{"compound": "C₇H₃N₂NaO₆", "space_group": "P3₁21, trigonal", "method": "r²SCAN and r²SCAN+rVV10", "largest linear electro-optic coefficient [pm/V]": 1.24, "largest product of the cubed refractive index and the Pockels coefficient [pm/V]": 5.74, "maximum n³r/ε with ε along the applied field [pm/V]": 1.43}
{"compound": "Gd5As2O10I", "space_group": "C2/m", "system": "at 600 K", "method": "r2SCAN meta-GGA", "a-axis phonon thermal conductivity κ_ph [W m⁻¹ K⁻¹]": 1.6, "κ_ph ∥ b [W m⁻¹ K⁻¹]": 1.9, "lattice thermal conductivity along [001] [W m⁻¹ K⁻¹]": 1.0}
{"compound": "Hf₂NiRuSb₂", "space_group": "I4̄2d, tetragonal", "method": "r2SCAN meta-GGA", "remark": "signs depend on the cell's orientation", "e14 component of the piezoelectric stress tensor [C/m2]": 0.27, "e36 component of the piezoelectric stress tensor [C/m2]": 0.28}
{"compound": "BaZnO2", "space_group": "P3121", "method": "r2SCAN meta-GGA", "Fröhlich binding energy for holes [meV]": 284, "Fröhlich binding energy for electrons [meV]": 97}